## Sb₂Te₃, tellurium recoil atom, tetradymite structure, PKA bonded to 3 Sb, 140-atom supercell at 0 K, r2SCAN+rVV10 lattice constants, recoil direction [0.68 -1 0.32 0.05], 28° off the nearest bond direction, impact parameter 1.2 Å to the Te atom 4.1 Å ahead
r2SCAN molecular dynamics results
greatest kinetic energy of any other atom (after a recoil of 20.6 eV): 7.3 eV

## InGaZnO₄, oxygen recoil atom, layered, Ga/Zn-ordered structure, axes b < a < c, bonded to 3 In and 1 Zn, 182-atom cell at 0 K, kicked along [0.54 -0.85 1], 38° from pointing at a bonded neighbour, on a line that passes 0.7 Å from the O atom 4.7 Å ahead
r2SCAN molecular dynamics results
remark: may be off, as a trajectory didn't conserve energy well
greatest kinetic energy of any other atom (after a recoil of 18.8 eV): 1.4 eV